Crystal, Space group, System, Method, Remark, Result
CaIn₂SnTe₄, No. 10, -, HSE06, -, average DOS within approximately ±0.4 eV of the Fermi level 0.389 states/eV per atom
epsilon-Co₃N, -, "substitutional C impurity at the N site, sublattice concentration 1/6", HSE12, doubtful: the cell isn't fully relaxed, average DOS within approximately ±0.4 eV of the Fermi level 0.065 states/eV per atom; spin polarization P close to the Fermi level -68.39 %; net magnetic moment of the simulation cell (spin only) 37.01 Bohr magnetons; maximum local spin moment 2.401 Bohr magnetons
Pt₃NiCuAl₇, No. 38, "neutral Ni antisite on the Pt site (next to 7 Al and 1 Ni), 24 atoms per supercell", mBEEF, -, average DOS within approximately ±0.4 eV of the Fermi level 0.375 states/eV per atom
Pd₇Cu₃, No. 12, "neutral H in an interstitial position, 30 atoms per supercell", PBEsol, -, average DOS within approximately ±0.4 eV of the Fermi level 0.992 states/eV per atom
MgScAu2Si2, Amm2, "Al substituting for Si, 1 in 8", mBEEF, -, average DOS within approximately ±0.4 eV of the Fermi level 0.348 states/eV per atom
Mo₃Cr₂N₅, No. 187, "neutral C in an interstitial position, 40 atoms per supercell", r2SCAN, -, average DOS within approximately ±0.4 eV of the Fermi level 0.625 states/eV per atom
Yb₂CN₂O₂, No. 164, "substitutional Se impurity at the N site, sublattice concentration 1/8", r²SCAN-L, -, average DOS within approximately ±0.4 eV of the Fermi level 0.308 states/eV per atom
NbAl₂Co, No. 69, -, PBEsol, -, "average DOS within approximately ±0.4 eV of the Fermi level 1.088 states/eV per atom; spin polarization P close to the Fermi level -9.83 %; maximum local spin moment 0.530 Bohr magnetons; E_mix (ref. NbAl₃ and NbCo₃, both I4/mmm) 209.7 meV atom⁻¹"
CaAu₂AgZn₂, No. 164, "substitutional Li impurity at the Zn site, sublattice concentration 1/12", HISS, -, average DOS within approximately ±0.4 eV of the Fermi level 0.320 states/eV per atom
AgTeF₆, No. 163, "substitutional Bi impurity at the Te site, sublattice concentration 1/4", HSE06, -, average DOS within approximately ±0.4 eV of the Fermi level 0.152 states/eV per atom
Ba₁₁SrZn₁₂Ga₄, No. 1, -, r²SCAN+SOC, -, average DOS within approximately ±0.4 eV of the Fermi level 0.778 states/eV per atom
Sr₅Ag₃, No. 69, -, r²SCAN+D3(BJ), -, average DOS within approximately ±0.4 eV of the Fermi level 0.671 states/eV per atom